DFT results

## KTlS3 (Cmc21)
PBEsol results
remark: without LO-TO splitting
highest zone-center phonon: 442 cm⁻¹

## Ta2CuAl (I4/mmm)
PET-OMAD-S (machine-learned potential) results
elastic constant C44: 120.2 GPa
Poisson's ratio (Hill average): 0.311

## Ti3W3Ge2Si (P-62m)
r2SCAN results
lattice constant a: 6.993 Å
lattice constant c: 3.271 Å
density: 10.41 g/cm³
mean distance to the nearest neighbour: 2.562 Å

## In2Al2PSb3 (Pmm2)
PET-OMat-S (machine-learned potential) results
bulk modulus: 47 GPa

## HfSnSe2Te2 (C2/m)
rVV10 results
remark: without LO-TO splitting
highest zone-center phonon: 180 cm⁻¹

## RbZn4P2Bi (R-3m)
HSE06 results
density of states within about 0.2 eV of the Fermi level: 0.109 states/eV per atom

## ordered Mg0.25Zn0.75O (P-4m2), under biaxial strain of +2% in the (001) plane
r2SCAN results
energy relative to the unstrained cell: 2.840 meV/atom
mean in-plane stress, positive in tension: 1.899 GPa

## Hf2Ti2N3 (I4/mmm)
optPBE-vdW results
density of states within about 0.2 eV of the Fermi level: 0.595 states/eV per atom

## Li2SnO3 (lithium stannate) (Cmmm), +2.4% axial strain in the [100] direction
HSE06 results
lattice constant a: 4.247 Å
lattice constant b: 9.420 Å
lattice constant c: 3.120 Å
density: 4.806 g/cm³
mean distance to the nearest neighbour: 1.985 Å
shortest distance from O to its first shell of neighbours: 1.933 Å
experimental value: unstrained Li2SnO3 (β, C2/c): density = 4.98 g/cm³ (single crystal, X-ray density, X-ray diffraction)

## Cu3Ag (Cmmm)
PBEsol results
volume: 13 Å³ per atom

## Nb4Si3GeS4 (I-42m)
r²SCAN+rVV10 results
lattice constant a: 4.908 Å
lattice constant c: 15.59 Å
density: 5.807 g/cm³
mean distance to the nearest neighbour: 2.557 Å

## Fe4HfSi3 (P4/mmm), under biaxial strain of -3% in the (001) plane
optB88-vdW results
remark: without LO-TO splitting
highest zone-center phonon: 418 cm⁻¹